{"compound": "hexagonal NbRaO₃", "space_group": "P6₃/mmc, #194", "method": "DFT-r2SCAN", "density [g/cm³]": 6.68, "energy above competing phases [meV/atom]": 601, "cohesive energy [eV/atom]": 5.70, "states at Fermi level [per eV per atom]": 0.40}
{"compound": "Hf2Zr2Al3C6", "space_group": "P63/mmc", "method": "DFT-r2SCAN", "density [g/cm³]": 7.29, "energy above competing phases [meV/atom]": 0, "cohesive energy [eV/atom]": 6.97, "states at Fermi level [per eV per atom]": 0.07}
{"compound": "MnCoNi6", "space_group": "Fm-3m", "method": "DFT-r2SCAN", "density [g/cm³]": 8.89, "energy above competing phases [meV/atom]": 3, "cohesive energy [eV/atom]": 4.57, "states at Fermi level [per eV per atom]": 0.84}
{"compound": "rhombohedral AlFe₃Ta₂Sb", "space_group": "R3m, #160", "method": "DFT-r2SCAN", "density [g/cm³]": 10.99, "energy above competing phases [meV/atom]": 95, "cohesive energy [eV/atom]": 5.30}
{"compound": "monoclinic TaKSb₂O₆", "space_group": "Pc, #7", "method": "DFT-r2SCAN", "density [g/cm³]": 5.35, "energy above competing phases [meV/atom]": 129, "cohesive energy [eV/atom]": 5.13}
{"compound": "tetragonal Ru₂FeSrBa₄O₁₂", "space_group": "P4, #75", "method": "r2SCAN+U", "density [g/cm³]": 6.29, "energy above competing phases [meV/atom]": 34}
{"compound": "orthorhombic AlFeF₅", "space_group": "Immm, #71", "method": "r2SCAN+U", "density [g/cm³]": 3.57, "energy above competing phases [meV/atom]": 16}
{"compound": "cubic Be₂PdRh", "space_group": "Fm3̄m, #225", "method": "DFT-PBEsol", "density [g/cm³]": 8.89, "states at Fermi level [per eV per atom]": 0.24}
{"compound": "tetragonal TiZr₂Sc₅N₈", "space_group": "I4/mmm, #139", "method": "DFT-r2SCAN", "density [g/cm³]": 5.22, "energy above competing phases [meV/atom]": 18, "cohesive energy [eV/atom]": 6.77, "states at Fermi level [per eV per atom]": 0.22}
{"compound": "orthorhombic FeCs₄SbO₆", "space_group": "Amm2, #38", "method": "r2SCAN+U", "density [g/cm³]": 5.42, "energy above competing phases [meV/atom]": 44}
{"compound": "CrVO2(OH)2", "space_group": "Pmn21", "method": "r2SCAN+rVV10", "density [g/cm³]": 4.22, "energy above competing phases [meV/atom]": 10, "cohesive energy [eV/atom]": 5.13}
{"compound": "rhombohedral LuTlO₂", "space_group": "R3̄m, #166", "method": "DFT-r2SCAN", "density [g/cm³]": 10.59, "energy above competing phases [meV/atom]": 104, "cohesive energy [eV/atom]": 5.58}
{"compound": "orthorhombic Tc₂WH", "space_group": "Immm, #71", "method": "vdW-DF-cx", "density [g/cm³]": 13.74, "energy above competing phases [meV/atom]": 180, "states at Fermi level [per eV per atom]": 0.74}
{"compound": "trigonal Sc₃B₃N", "space_group": "P3̄m1, #164", "method": "DFT-PBEsol", "density [g/cm³]": 3.83, "energy above competing phases [meV/atom]": 35, "states at Fermi level [per eV per atom]": 0.40}
{"compound": "rhombohedral ScMgNaTeSe₂", "space_group": "R3m, #160", "method": "DFT-r2SCAN", "density [g/cm³]": 4.02, "energy above competing phases [meV/atom]": 33, "cohesive energy [eV/atom]": 3.91}
{"compound": "rutile CrO₂", "space_group": "P4₂/mnm, #136", "method": "DFT-r2SCAN", "density [g/cm³]": 4.94, "energy above competing phases [meV/atom]": -25, "cohesive energy [eV/atom]": 5.24, "states at Fermi level [per eV per atom]": 0.14, "expt.": "density 4.8 g/cm³ (powder), cohesive energy 5.16 eV per atom"}